DFT results

thermal ALD cycle Co2(CO)8 → purge → SiH3N(CH3)2 → purge for CoSi2 on the Si-terminated (111) surface of CoSi2, doses: 10 Pa for 2 s then 100 Pa for 10 s, with 5 s purges
functional: a mean-field microkinetic model on rev-vdW-DF2 (worse than guessing on published processes)
remark: this model missed its lab check; growth from the precursor alone may be false; the model has no sink for the precursor's carbon, so any that stays limits growth; saturation is unsure, as dense layers rebuild the surface; self-limited growth, with solid C favoured
net Co growth per cycle (300 °C): 0.47 atoms/nm²
net Si growth per cycle (300 °C): 0.91 atoms/nm²

three-step thermal ALD of CoSi with Co(CH2CHCH2)(CO)3, Si2Cl6 and H2 pulses, in that order, on CoSi(100) with mixed Co–Si termination, doses: 10 Pa for 2 s then 100 Pa for 10 s then 100 Pa for 10 s, with 5 s purges
functional: a mean-field microkinetic model on RPBE//rev-vdW-DF2 (worse than guessing on published processes)
remark: this model missed its lab check; growth from the precursor alone may be false; the model has no sink for the precursor's carbon, so any that stays limits growth; unlimited, CVD-like growth from an endless supply of gas
net Co growth per cycle (300 °C): 0.32 atoms/nm²
net Si growth per cycle (300 °C): 0.32 atoms/nm²

thermal ALD of Co on Co(0001) using Co(CO)3(NO) and H2, doses: 10 Pa for 2 s then 100 Pa for 10 s, with 5 s purges
functional: a mean-field microkinetic model on RPBE//rev-vdW-DF2 (worse than guessing on published processes)
remark: this model missed its lab check; the model has no sink for the precursor's carbon, so any that stays limits growth; self-limited growth
net Co growth per cycle (300 °C): 0.50 atoms/nm²
net Co growth per cycle (400 °C): 3.2 atoms/nm²